Task: estimate the r2SCAN result for ScHf<sub>4</sub>N<sub>4</sub> (space group I4/m, #87).
Answer: min. optical phonon freq. at Γ (imag. as negative) 134.3 cm⁻¹

Task: estimate the LDA result for MnInAl (space group Pmmm).
Answer: computed E<sub>g</sub> 0.00 eV

Q: What does r2SCAN give for Ti4IrZn (space group P4/mmm)?
A: The min. optical phonon freq. at Γ (imag. as negative) is 110.3 cm⁻¹.

Q: What does OFR2 give for Sr<sub>2</sub>CuZn (space group R3m, #160) (lattice fixed to that of Sr<sub>2</sub>PtZn)?
A: The DOS within ~0.2 eV of E<sub>F</sub> is 0.714 states/eV per atom and the average Fermi velocity is 4.863 10⁵ m/s.

Q: What does SevenNet-0 (machine-learned potential) give for Zr4RuCu (space group P4/mmm)?
A: The polycrystalline shear modulus in the Voigt-Reuss-Hill approximation is 15.28 GPa, the VRH Young's modulus is 43.78 GPa, the elastic stiffness coefficient c<sub>11</sub> is 139.1 GPa, the elastic stiffness coefficient c<sub>12</sub> is 108.1 GPa, the elastic stiffness coefficient c<sub>13</sub> is 93.19 GPa and the elastic stiffness coefficient c<sub>33</sub> is 118.6 GPa.

Task: estimate the LDA result for V<sub>2</sub>RhC (space group R-3m, #166).
Answer: computed E<sub>g</sub> 0.00 eV

Q: What does HSE06 give for Mg<sub>2</sub>Zn<sub>2</sub>S<sub>3</sub>Se (space group Pm, #6) ([010] axis strained uniaxially by +1.6%)?
A: The computed E<sub>g</sub> is 3.43 eV.

Q: What does HSE06 give for WTiSi2C4 (space group P3m1)?
A: The E<sub>form</sub> is 0.02 eV atom⁻¹.

Q: What does r2SCAN give for Ca<sub>4</sub>CdTe<sub>5</sub> (space group I4/mmm, #139) (remark: doubtful)?
A: The average ε<sub>∞</sub> is 7.304 and the isotropically averaged refractive index n(λ → ∞) is 2.703.

Task: estimate the vdW-DF2 result for 1T-PdSe<sub>2</sub> (space group P-3m1, #164).
Answer: DOS within ~0.2 eV of E<sub>F</sub> 0.471 states/eV per atom and average Fermi velocity 4.231 10⁵ m/s

Task: estimate the r²SCAN+SOC result for Cu<sub>4</sub>SnSb (space group P4/mmm, #123).
Answer: DOS within ~0.2 eV of E<sub>F</sub> 0.328 states/eV per atom

Q: What does HSE06 give for YScAg<sub>2</sub> (space group P4/mmm, #123)?
A: The V/N is 22.1 Å³ per atom.